Simulation summary

- decomposition of surface-bound SiIN(CH₃)₂ to surface-bound N(CH₃)₂ and SiI on silicon-terminated Mo₅Si₃(110): harmonic transition-state theory on optB88-vdW//rev-vdW-DF2 (remark: the same calculation in rev-vdW-DF2 missed its lab check on barriers) base-10 logarithm of the forward reaction rate constant in s⁻¹ at 200 °C 2.0, base-10 logarithm of the forward reaction rate constant in s⁻¹ at 300 °C 3.7, base-10 logarithm of the forward reaction rate constant in s⁻¹ at 400 °C 4.9, log10 of the reverse reaction rate per site in s⁻¹ at unit coverages and 300 °C 1.8
- reaction IrO(MeCp)* → IrO* + (MeCp)* on Ir(100): harmonic transition-state theory on r2SCAN+rVV10//rev-vdW-DF2 (remark: the same calculation in rev-vdW-DF2 missed its lab check on barriers; an adsorbate's ring lies on the surface, and has nearly left its metal) base-10 logarithm of the forward reaction rate constant in s⁻¹ at 200 °C 11.4, base-10 logarithm of the forward reaction rate constant in s⁻¹ at 300 °C 11.7, base-10 logarithm of the forward reaction rate constant in s⁻¹ at 400 °C 11.9
- the reaction [CH3][N]1[SiH]2[N]([CH3])[C]12[CH3]* → cyclo[C(CH3)(NCH3)N(CH3)SiH]* on Ni(111): harmonic transition-state theory on rev-vdW-DF2 (remark: this method missed its lab check on barriers; it probably has a faster way to split; only an estimate, as no saddle converged) base-10 logarithm of the forward reaction rate constant in s⁻¹ at 200 °C 0.5, base-10 logarithm of the forward reaction rate constant in s⁻¹ at 300 °C 2.3, base-10 logarithm of the forward reaction rate constant in s⁻¹ at 400 °C 3.6, log10 kb(300 °C) in s⁻¹, backward reaction 13.1, base-10 logarithm of the reactive sticking coefficient at 300 °C 0.0
- reaction IrCl(CO)₃* → IrCl(CO)₂* + CO* on Al/Ir-terminated IrAl(110) precovered with 5.9 CH₃ per nm², surface cell area 1.02 nm²: harmonic transition-state theory on optB88-vdW//rev-vdW-DF2 (remark: the same calculation in rev-vdW-DF2 missed its lab check on clean surfaces' barriers; may be too fast, as any rise to the separated fragments isn't counted) base-10 logarithm of the forward reaction rate constant in s⁻¹ at 200 °C 8.4, base-10 logarithm of the forward reaction rate constant in s⁻¹ at 300 °C 9.2, base-10 logarithm of the forward reaction rate constant in s⁻¹ at 400 °C 9.7, decadic logarithm of the reactive sticking coefficient at 300 °C in the absence of blocking by the layer 0.0
- the reaction NiCl* → Ni* + Cl* on Ni/Si-terminated NiSi(010) (axes b < a < c): harmonic transition-state theory on r2SCAN+rVV10//rev-vdW-DF2 (remark: the same calculation in rev-vdW-DF2 missed its lab check on barriers; the saddle has no imaginary mode on a rigid slab; the saddle is mainly another motion than the bond's breaking) base-10 logarithm of the forward reaction rate constant in s⁻¹ at 200 °C 11.2, base-10 logarithm of the forward reaction rate constant in s⁻¹ at 300 °C 11.4, base-10 logarithm of the forward reaction rate constant in s⁻¹ at 400 °C 11.6, log10 of the reverse reaction rate per site in s⁻¹ at unit coverages and 300 °C 9.6
- CH₃CCHC(CH₃)O* → CH₃CCHCCH₃* + O* on Co/Si-terminated CoSi₂(110): harmonic transition-state theory on optB88-vdW//rev-vdW-DF2 (remark: the same calculation in rev-vdW-DF2 missed its lab check on barriers) base-10 logarithm of the forward reaction rate constant in s⁻¹ at 200 °C 6.6, base-10 logarithm of the forward reaction rate constant in s⁻¹ at 300 °C 7.6, base-10 logarithm of the forward reaction rate constant in s⁻¹ at 400 °C 8.4, log10 of the reverse reaction rate per site in s⁻¹ at unit coverages and 300 °C -6.5
- reaction Sc(MeCp)3* → Sc(MeCp)2* + (MeCp)* on Al/Sc-terminated Al3Sc(111) precovered with 6.9 H per nm², surface cell area 2.03 nm²: harmonic transition-state theory on rev-vdW-DF2 (remark: this method missed its lab check on clean surfaces' barriers; the surface itself rearranges; the barrier may be too high, as the path starts above the reactants' lowest state; the search may have missed a lower arrangement of the layer; no saddle was found on the path; may be too fast, as any rise to the separated fragments isn't counted) base-10 logarithm of the forward reaction rate constant in s⁻¹ at 200 °C 8.0, base-10 logarithm of the forward reaction rate constant in s⁻¹ at 300 °C 9.0, base-10 logarithm of the forward reaction rate constant in s⁻¹ at 400 °C 9.7
- the reaction Pt(acac)2* → Pt(CH3C(O)CHC(CH2)O)(acac)* + H* on Pt(111), acac: acetylacetonate: harmonic transition-state theory on rev-vdW-DF2 (remark: this method missed its lab check on barriers) base-10 logarithm of the forward reaction rate constant in s⁻¹ at 200 °C 6.0, base-10 logarithm of the forward reaction rate constant in s⁻¹ at 300 °C 7.0, base-10 logarithm of the forward reaction rate constant in s⁻¹ at 400 °C 7.8, log10 of the reverse reaction rate per site in s⁻¹ at unit coverages and 300 °C 4.0, base-10 logarithm of the reactive sticking coefficient at 300 °C 0.0
- reaction MoCp(CO)2(NO)* → MoCp(CO)2* + NO* on Mo(321) precovered with 10.8 NH per nm², surface cell area 1.67 nm²: harmonic transition-state theory on r2SCAN+rVV10//rev-vdW-DF2 (remark: the same calculation in rev-vdW-DF2 missed its lab check on clean surfaces' barriers; the surface itself rearranges; an adsorbed state may be short-lived; it may split as it lands; the barrier may be far too high, as the path may not begin at the reactant's lowest pose; only an estimate, as no saddle converged; may be too fast, as any rise to the separated fragments isn't counted) base-10 logarithm of the forward reaction rate constant in s⁻¹ at 200 °C 5.7, base-10 logarithm of the forward reaction rate constant in s⁻¹ at 300 °C 6.4, base-10 logarithm of the forward reaction rate constant in s⁻¹ at 400 °C 6.9
- elementary step SiHCl₃* → SiHCl₂* + Cl* on the Co/Si-terminated CoSi(100) surface precovered by 0.6 iPr-dad nm⁻², 1.56 nm² cell, iPr-dad: 1,4-diisopropyl-1,4-diazabutadiene: harmonic transition-state theory on optB88-vdW//rev-vdW-DF2 (remark: the same calculation in rev-vdW-DF2 missed its lab check on clean surfaces' barriers) base-10 logarithm of the forward reaction rate constant in s⁻¹ at 200 °C 7.6, base-10 logarithm of the forward reaction rate constant in s⁻¹ at 300 °C 8.5, base-10 logarithm of the forward reaction rate constant in s⁻¹ at 400 °C 9.2, log10 of the reverse reaction rate per site in s⁻¹ at unit coverages and 300 °C 6.0, decadic logarithm of the reactive sticking coefficient at 300 °C in the absence of blocking by the layer 0.0
- the reaction TiCpCl3* → TiCpCl2* + Cl* on Al-terminated γ-TiAl(110) precovered with 5.8 C2H5 per nm², 1.37 nm² cell: harmonic transition-state theory on optB88-vdW//rev-vdW-DF2 (remark: the same calculation in rev-vdW-DF2 missed its lab check on clean surfaces' barriers; the surface itself rearranges; the layer rearranges into a higher form than its reference, and a lower one may exist; may include a further rebuilding of the surface; a lower path, on which other bonds change too, may exist; may be too fast, as any rise to the separated fragments isn't counted) base-10 logarithm of the forward reaction rate constant in s⁻¹ at 200 °C -5.1, base-10 logarithm of the forward reaction rate constant in s⁻¹ at 300 °C -1.9, base-10 logarithm of the forward reaction rate constant in s⁻¹ at 400 °C 0.4, decadic logarithm of the reactive sticking coefficient at 300 °C in the absence of blocking by the layer -12.6
- reaction Zr(CH3O)(MeCp)2(CH3)* + H* → Zr(MeCp)2(CH3)* + CH3OH* on Si-terminated ZrSi2(021) (axes c < a < b): harmonic transition-state theory on r2SCAN+rVV10//rev-vdW-DF2 (remark: the same calculation in rev-vdW-DF2 missed its lab check on barriers; only an estimate, as no saddle converged) log₁₀(k1/s⁻¹), forward step, per site with θ = 1 for each adsorbed reactant, T = 200 °C -10.5, log₁₀(k1/s⁻¹), forward step, per site with θ = 1 for each adsorbed reactant, T = 300 °C -6.4, log₁₀(k1/s⁻¹), forward step, per site with θ = 1 for each adsorbed reactant, T = 400 °C -3.6, log10 of the reverse reaction rate per site in s⁻¹ at unit coverages and 300 °C 3.6
- reaction Rh(MeCp)(chd)* + H* → Rh(chd)* + MeCpH* on Rh(100), MeCpH: 1-methylcyclopentadiene, chd: 1,3-cyclohexadiene: harmonic transition-state theory on optB88-vdW//rev-vdW-DF2 (remark: the same calculation in rev-vdW-DF2 missed its lab check on barriers; an adsorbed state has a lower form, perhaps behind a barrier; the path may rise further; only an estimate, as no saddle converged) log₁₀(k1/s⁻¹), forward step, per site with θ = 1 for each adsorbed reactant, T = 200 °C 10.4, log₁₀(k1/s⁻¹), forward step, per site with θ = 1 for each adsorbed reactant, T = 300 °C 10.8, log₁₀(k1/s⁻¹), forward step, per site with θ = 1 for each adsorbed reactant, T = 400 °C 11.1
- reaction NiCp(NO)* → Ni(NO)* + (Cp)* on Si-terminated NiSi2(111) precovered with 2.6 N(CH3)2 per nm², surface cell area 1.15 nm²: harmonic transition-state theory on optB88-vdW//rev-vdW-DF2 (remark: the same calculation in rev-vdW-DF2 missed its lab check on clean surfaces' barriers; may be too fast, as any rise to the separated fragments isn't counted) base-10 logarithm of the forward reaction rate constant in s⁻¹ at 200 °C 8.5, base-10 logarithm of the forward reaction rate constant in s⁻¹ at 300 °C 9.2, base-10 logarithm of the forward reaction rate constant in s⁻¹ at 400 °C 9.8, decadic logarithm of the reactive sticking coefficient at 300 °C in the absence of blocking by the layer 0.0
- CH₃NC(CH₃)NCH* → CH₂NC(CH₃)NCH* + H* on Al/Ru-terminated RuAl(110): harmonic transition-state theory on optB88-vdW//rev-vdW-DF2 (remark: the same calculation in rev-vdW-DF2 missed its lab check on barriers) base-10 logarithm of the forward reaction rate constant in s⁻¹ at 200 °C 5.3, base-10 logarithm of the forward reaction rate constant in s⁻¹ at 300 °C 6.5, base-10 logarithm of the forward reaction rate constant in s⁻¹ at 400 °C 7.4, log10 of the reverse reaction rate per site in s⁻¹ at unit coverages and 300 °C 6.5
- elementary step Ru(acac)2(CO)₂* → Ru(CH₃C(O)CHC(CH₂)O)(acac)(CO)₂* + H* on Ru(10-15) with 10.6 B nm⁻² preadsorbed, 1.69 nm² cell, acac: acetylacetonate: harmonic transition-state theory on r2SCAN+rVV10//rev-vdW-DF2 (remark: the same calculation in rev-vdW-DF2 missed its lab check on clean surfaces' barriers; the surface itself rearranges; the search may have missed a lower arrangement of the layer; may be too fast, as any rise to the separated fragments isn't counted) base-10 logarithm of the forward reaction rate constant in s⁻¹ at 200 °C 9.6, base-10 logarithm of the forward reaction rate constant in s⁻¹ at 300 °C 10.2, base-10 logarithm of the forward reaction rate constant in s⁻¹ at 400 °C 10.6
- decomposition of surface-bound Al(C₂H₅)₃Cl to surface-bound Al(C₂H₅)₂Cl and C₂H₅ on aluminum-terminated NiAl(100): harmonic transition-state theory on r2SCAN+rVV10//rev-vdW-DF2 (remark: the same calculation in rev-vdW-DF2 missed its lab check on barriers) base-10 logarithm of the forward reaction rate constant in s⁻¹ at 200 °C 8.1, base-10 logarithm of the forward reaction rate constant in s⁻¹ at 300 °C 8.9, base-10 logarithm of the forward reaction rate constant in s⁻¹ at 400 °C 9.5, log10 of the reverse reaction rate per site in s⁻¹ at unit coverages and 300 °C 0.4
- Hf(NH)Cl₂* → HfNCl₂* + H* on Hf/N-terminated HfN(100): harmonic transition-state theory on r2SCAN+rVV10//rev-vdW-DF2 (remark: the same calculation in rev-vdW-DF2 missed its lab check on barriers; the barrier may be too low, as DFT didn't follow the whole path) base-10 logarithm of the forward reaction rate constant in s⁻¹ at 200 °C 3.0, base-10 logarithm of the forward reaction rate constant in s⁻¹ at 300 °C 4.7, base-10 logarithm of the forward reaction rate constant in s⁻¹ at 400 °C 5.9, log10 of the reverse reaction rate per site in s⁻¹ at unit coverages and 300 °C 3.5
- reaction CH* → C* + H* on Si-terminated tetragonal WSi2(112) precovered with 4.8 F per nm², surface cell area 1.24 nm²: harmonic transition-state theory on rev-vdW-DF2 (remark: this method missed its lab check on clean surfaces' barriers; the surface itself rearranges) base-10 logarithm of the forward reaction rate constant in s⁻¹ at 200 °C -4.5, base-10 logarithm of the forward reaction rate constant in s⁻¹ at 300 °C -1.3, base-10 logarithm of the forward reaction rate constant in s⁻¹ at 400 °C 0.9, log10 of the reverse reaction rate per site in s⁻¹ at unit coverages and 300 °C 7.7
- the reaction CH3CH2CH* → CH3CH2C* + H* on Al/Cu-terminated θ-CuAl2(101): harmonic transition-state theory on RPBE//rev-vdW-DF2 base-10 logarithm of the forward reaction rate constant in s⁻¹ at 200 °C 1.0, base-10 logarithm of the forward reaction rate constant in s⁻¹ at 300 °C 3.1, base-10 logarithm of the forward reaction rate constant in s⁻¹ at 400 °C 4.6, log10 of the reverse reaction rate per site in s⁻¹ at unit coverages and 300 °C 6.1
- the reaction BH2OC(CH3)(CHC(CH3)(O))* → BHOC(CH3)(CHC(CH3)(O))* + H* on Co(0001): harmonic transition-state theory on rev-vdW-DF2 (remark: this method missed its lab check on barriers; a lower, chelated state may have been missed) base-10 logarithm of the forward reaction rate constant in s⁻¹ at 200 °C 12.3, base-10 logarithm of the forward reaction rate constant in s⁻¹ at 300 °C 12.6, base-10 logarithm of the forward reaction rate constant in s⁻¹ at 400 °C 12.8
- dissociation of adsorbed Si2Cl6 into adsorbed SiCl2SiCl3 and Cl on Br-covered, Si-terminated tetragonal MoSi2(112) (4.8 Br nm⁻²), 1.24 nm² surface supercell: harmonic transition-state theory on optB88-vdW//rev-vdW-DF2 (remark: the same calculation in rev-vdW-DF2 missed its lab check on clean surfaces' barriers; the surface itself rearranges; the layer rearranges into a higher form than its reference, and a lower one may exist; the saddle is mainly another motion than the bond's breaking; may be too fast, as any rise to the separated fragments isn't counted) base-10 logarithm of the forward reaction rate constant in s⁻¹ at 200 °C -5.1, base-10 logarithm of the forward reaction rate constant in s⁻¹ at 300 °C -2.2, base-10 logarithm of the forward reaction rate constant in s⁻¹ at 400 °C -0.2, decadic logarithm of the reactive sticking coefficient at 300 °C in the absence of blocking by the layer -14.7
- Zr(C₂H₄)Br₃–H bond-breaking step Zr(C₂H₅)Br₃* → Zr(C₂H₄)Br₃* + H* on Al-terminated D023-ZrAl₃(110): harmonic transition-state theory on r2SCAN+rVV10//rev-vdW-DF2 (remark: the same calculation in rev-vdW-DF2 missed its lab check on barriers; the barrier may be too low, as DFT didn't follow the whole path) base-10 logarithm of the forward reaction rate constant in s⁻¹ at 200 °C 6.4, base-10 logarithm of the forward reaction rate constant in s⁻¹ at 300 °C 7.6, base-10 logarithm of the forward reaction rate constant in s⁻¹ at 400 °C 8.4, log10 of the reverse reaction rate per site in s⁻¹ at unit coverages and 300 °C 6.4
- reaction NiCpN* → Ni(Cp)* + N* on Al-terminated Ni2Al3(10-11): harmonic transition-state theory on optB88-vdW//rev-vdW-DF2 (remark: the same calculation in rev-vdW-DF2 missed its lab check on barriers) base-10 logarithm of the forward reaction rate constant in s⁻¹ at 200 °C 8.1, base-10 logarithm of the forward reaction rate constant in s⁻¹ at 300 °C 9.0, base-10 logarithm of the forward reaction rate constant in s⁻¹ at 400 °C 9.5, log10 of the reverse reaction rate per site in s⁻¹ at unit coverages and 300 °C -5.9
- reaction SiH3Cl* → SiH3* + Cl* on Si-terminated PtSi(011) (axes b < a < c) precovered with 3.8 CH3 per nm², surface cell area 1.58 nm²: harmonic transition-state theory on r2SCAN+rVV10//rev-vdW-DF2 (remark: the same calculation in rev-vdW-DF2 missed its lab check on clean surfaces' barriers) base-10 logarithm of the forward reaction rate constant in s⁻¹ at 200 °C 6.6, base-10 logarithm of the forward reaction rate constant in s⁻¹ at 300 °C 7.5, base-10 logarithm of the forward reaction rate constant in s⁻¹ at 400 °C 8.1, log10 of the reverse reaction rate per site in s⁻¹ at unit coverages and 300 °C -6.2, decadic logarithm of the reactive sticking coefficient at 300 °C in the absence of blocking by the layer -4.4
- reaction cyclo[C(C)CHCHCHCH]* → CHCHC(C)CHCH* on Si-terminated HfSi(210) (axes b < c < a): harmonic transition-state theory on RPBE//rev-vdW-DF2 base-10 logarithm of the forward reaction rate constant in s⁻¹ at 200 °C -2.9, base-10 logarithm of the forward reaction rate constant in s⁻¹ at 300 °C -0.1, base-10 logarithm of the forward reaction rate constant in s⁻¹ at 400 °C 1.9, log10 kb(300 °C) in s⁻¹, backward reaction 5.2
- dissociation of adsorbed Ni(CH₂CHCH₂)₂ into adsorbed Ni(CH₂CHCH₂)(CH₂CCH₂) and adsorbed H on Ni-terminated δ-Ni₂Si(100), axes ordered b < a < c, at a SiCl precoverage of 8.6 nm⁻², surface cell area 1.05 nm²: harmonic transition-state theory on rev-vdW-DF2 (remark: this method missed its lab check on clean surfaces' barriers; the layer has a lower arrangement that the search missed; the surface itself rearranges; the layer rearranges into a higher form than its reference, and a lower one may exist; the barrier may be too low, as DFT didn't follow the whole path) base-10 logarithm of the forward reaction rate constant in s⁻¹ at 200 °C -37.4, base-10 logarithm of the forward reaction rate constant in s⁻¹ at 300 °C -29.0, base-10 logarithm of the forward reaction rate constant in s⁻¹ at 400 °C -23.1, decadic logarithm of the reactive sticking coefficient at 300 °C in the absence of blocking by the layer -41.8
- H-loss step SiH₃Cl* → SiH₂Cl* + H* on the ScSi(010) slab (Sc/Si-terminated, bulk cell edges c < a < b): harmonic transition-state theory on optB88-vdW//rev-vdW-DF2 (remark: the same calculation in rev-vdW-DF2 missed its lab check on barriers; a lower path, on which other bonds change too, may exist; it probably has a faster way to split; only an estimate, as no saddle converged) base-10 logarithm of the forward reaction rate constant in s⁻¹ at 200 °C 8.9, base-10 logarithm of the forward reaction rate constant in s⁻¹ at 300 °C 9.6, base-10 logarithm of the forward reaction rate constant in s⁻¹ at 400 °C 10.0, log10 of the reverse reaction rate per site in s⁻¹ at unit coverages and 300 °C 2.9, base-10 logarithm of the reactive sticking coefficient at 300 °C 0.0
- elementary step SiH₃Cl* → SiH₂Cl* + H* on the Si termination of TaSi₂(10-12) at 15.7 nm⁻² F precoverage, surface cell area 1.53 nm²: harmonic transition-state theory on RPBE//rev-vdW-DF2 (remark: the surface itself rearranges; the layer rearranges into a lower form than its reference; an adsorbed state may be short-lived; it may split as it lands; the layer has a lower arrangement that the search missed; counts from the reactant's rearranged layer; the top may be too high, as its layer is in a higher form than the reactant's; the search may have missed a lower arrangement of the layer; may include a further rebuilding of the surface; the saddle is mainly another motion than the bond's breaking; the reactant is unbound in this method, so this means little) base-10 logarithm of the forward reaction rate constant in s⁻¹ at 200 °C -4.0, base-10 logarithm of the forward reaction rate constant in s⁻¹ at 300 °C -1.5, base-10 logarithm of the forward reaction rate constant in s⁻¹ at 400 °C 0.3